DFT results

When AlN in P63mc (wurtzite, (10-10)[-12-10] shear, all other stress components relaxed) is calculated with r²SCAN, the minimum Al–N distance at maximum stress among atoms that are neighbors in the unstrained crystal is 1.86 angstrom and the longest Al-N distance at maximum stress among pairs that are neighbours in the undeformed lattice is 1.93 angstrom.